When H_N in InAl7N8 (space group Cm, #8) (chemically ordered alloy, 4b position with a first shell of 3 Al and 1 In at a mean radius of 1.92 Å) is calculated with HSE06 hybrid DFT, the shortest H–In separation, defect charge +2 is 1.97 Å, the off-centre displacement of the H atom at charge +2 is 0.10 Å, the shortest H–Al separation, defect charge 0 is 1.66 Å and the off-centre displacement of the H atom at charge 0 is 1.32 Å.

When H on Se's site in gamma-InSe (space group R3m) (on the 3a site with 3 In neighbours at a mean 2.65 Å) is calculated with r²SCAN+rVV10, the shortest H–In separation, defect charge -1 is 1.76 Å and the off-centre displacement of the H atom at charge -1 is 1.00 Å.

We ran HSE06 hybrid DFT on H_As in zinc-blende InAs (space group F-43m, #216) (remark: this charge state isn't settled) and found that its shortest H–In separation, defect charge +2 is 2.08 Å and its off-centre displacement of the H atom at charge +2 is 0.98 Å.